Simulation summary

When Pd2GaSn3 (#166) is calculated with DFT (r2SCAN), the shear modulus is 22 GPa and the E-modulus is 60 GPa.

When CdP2O6N2H6 (#4) is calculated with r2SCAN+D4, the shear modulus is 23 GPa and the E-modulus is 58 GPa.

When ScGa(BO3)2 (#148) is calculated with DFT (r2SCAN), the shear modulus is 100 GPa and the E-modulus is 257 GPa.

When Na2Zn5S6 (P-4m2) is calculated with r2SCAN+rVV10, the shear modulus is 34 GPa and the E-modulus is 87 GPa.

We ran DFT (r2SCAN) on barium oxyapatite (Ba10O(PO4)6) and found that its shear modulus is 29 GPa and its E-modulus is 75 GPa.

We ran r2SCAN+rVV10 on K2Pb2Te3 (C2/c) and found that its shear modulus is 8 GPa and its E-modulus is 21 GPa.

When RbScO2 (P63/mmc) is calculated with r2SCAN+rVV10, the shear modulus is 65 GPa and the E-modulus is 164 GPa.

When Ti2NbTc3 (#65) is calculated with DFT (r2SCAN), the shear modulus is 95 GPa and the E-modulus is 249 GPa.